Simulation summary

| Formula | Space group | System | Theory | Remark | Surface energy [J/m²] |
|---|---|---|---|---|---|
| tetragonal pentatungsten trisilicide (321) | - | - | DFT-r2SCAN | - | 2.58 |
| Zr3N | P63/mmc | (10-12) surface | DFT-r2SCAN | - | 1.86 |
| monoclinic AgMnF4 (11-1) | P2_1/c | - | r2SCAN+U | - | 0.39 |
| monoclinic AuSi15C16 (20-1) | Cm | - | DFT-r2SCAN | may be polar | 2.70 |